{"formula": "Sc2Se3", "sg": "P-3m1", "case": "2D slab, 3-layer slab", "xc": "DFT (LDA)", "E_vac − E_CBM [eV]": 5.14}
{"formula": "LaIrO4(001) slab", "sg": "P21/c", "case": "3.7 Å thick film", "xc": "r2SCAN+rVV10", "E_vac − E_CBM [eV]": 3.86}